When Si on B's site next to Si on B's site in h-BN (space group P63/mmc) (at the measured lattice, charge +1, spin 1/2, about C1 symmetry, nucleus: B with 3 N at 1.43 to 1.46 Å, 2.63 Å from the atom with the most spin) is calculated with PBEsol on HSE06 geometries, the isotropic hyperfine parameter a for ¹¹B is -1.32 MHz, the dipolar hyperfine coupling T of ¹¹B (A∥ = a_iso + 2T) is 0.53 MHz, the CQ(¹¹B) is 3.40 MHz and the spin-up minus spin-down electron count in the atom's Voronoi cell is 0.007 electrons.